Formula; Space group; System; Theory; Result
NbW6; C2/m; -; PBE; "length of lattice vector a 18.41 Å; unit-cell parameter b 4.522 Å; length of lattice vector c 2.767 Å; calculated density 17.33 g/cm3; average nearest-neighbor distance 2.748 Å; β (conventional cell) 95.77 °"
Ge5C3; Amm2; -; PBE; lowest zone-center optical phonon frequency (negative if imaginary) -589.0 cm-1
W2Ag; Fmmm; +1.5% uniaxial strain along [100], other dimensions held; PET-OMAD-S (machine-learned potential); "strain energy per atom 3.691 meV per atom; applied uniaxial stress (σ > 0 for tension) 4.863 GPa"
ordered CdSe0.25S0.25Te0.5; P4/mmm; -; PET-OMat-S (machine-learned potential); volume 25.8 Å3/atom